[PBEsol] ordered Ga0.5Al0.5P (P3m1): cell volume per atom = 20.3 Å³ per atom
[PBE] Hf2Ti2VN5 (hafnium titanium vanadium nitride) (R-3m): cell volume per atom = 10.3 Å³ per atom